[r2SCAN+rVV10] AlHMe2 adsorbed on α-quartz SiO2(0001) with 9.7 geminal silanols per nm², undissociated, 0.70 molecules/nm²: min. d(Al–O), adsorbate Al to surface O = 1.97 Å, maximum change in Al–H bond length upon adsorption = 0.048 Å, maximum change in Al–C bond length upon adsorption = 0.020 Å
[r2SCAN+rVV10] AlCl3 adsorbed on AlN(10-10) with one OH on each top Al and one H on each top N, undissociated, 1.08 molecules/nm² (remark: the surface is metastable, as it has a lower form; a bond of the surface opens): min. d(Al–O), adsorbate Al to surface O = 1.70 Å, minimum H-bond length, surface O-H···Cl (H···acceptor distance) = 2.03 Å, maximum change in Al–Cl bond length upon adsorption = 0.110 Å
[r2SCAN+rVV10] AlMe3 adsorbed on Ge(100)-(2×1), with one OH and one H on each dimer, and every OH on the same side of the row, undissociated, 0.78 molecules/nm² (remark: at best metastable, as a reacted form is lower in r2SCAN+rVV10): min. d(Al–O), adsorbate Al to surface O = 1.92 Å, maximum change in Al–C bond length upon adsorption = 0.042 Å
[r2SCAN+rVV10] AlF3 adsorbed on hydroxylated α-Al2O3(0001) with 15.3 × 10¹⁴ bridging OH per cm², undissociated, 0.73 molecules/nm²: min. d(Al–O), adsorbate Al to surface O = 1.82 Å, minimum H-bond length, surface O-H···F (H···acceptor distance) = 1.82 Å, maximum change in Al–F bond length upon adsorption = 0.054 Å
[vdW-DF2] AlEt3 adsorbed on Ir(111), with a quarter layer of O in fcc hollows (2×2), coverage 0.98 per nm², intact (remark: at best metastable, as a reacted form is lower in r2SCAN+rVV10): min. d(Al–O), adsorbate Al to surface O = 1.94 Å
[r2SCAN+rVV10] AlCl3 adsorbed on β-Si3N4(0001) with 6.0 OH and 6.0 NH per nm², coverage 0.67 per nm², intact (remark: the surface is metastable, as it has a lower form; a bond of the surface opens): min. d(Al–O), adsorbate Al to surface O = 1.75 Å, minimum H-bond length, surface O-H···Cl (H···acceptor distance) = 2.28 Å, maximum change in Al–Cl bond length upon adsorption = 0.110 Å
[r2SCAN+rVV10] AlMe3 adsorbed on fluorinated rutile GeO2(110), with 5.6 terminal F and 5.6 bridging F per nm², coverage 0.93 per nm², reacted: split into AlCH3 (on F and O) and C2H6 (unbound), 2 Al-C bonds opened and 1 C-C bond formed (remark: electrons probably enter the slab's conduction band, so it's sensitive to the cell and method): min. d(Al–O), adsorbate Al to surface O = 1.99 Å, min. d(Al–F), adsorbate Al to surface F = 1.74 Å
[r2SCAN+rVV10] AlMe2(OiPr) adsorbed on Si0.5Ge0.5(100), with OH on each dimer's Si and H on its Ge, on alternate sides of the row, undissociated, 0.82 molecules/nm² (remark: one random arrangement of the alloy; at best metastable, as a reacted form is lower in r2SCAN+rVV10): min. d(Al–O), adsorbate Al to surface O = 1.80 Å, min. d(O–Si), adsorbate O to surface Si = 1.79 Å, maximum change in Al–O bond length upon adsorption = 0.195 Å, maximum change in C–O bond length upon adsorption = 0.051 Å, maximum change in Al–C bond length upon adsorption = 0.018 Å